First-principles data

## KSc2NbO6 (C2/m)
DFT-r2SCAN results
mean distance between the Sc site and its first-shell neighbors: 2.270 Å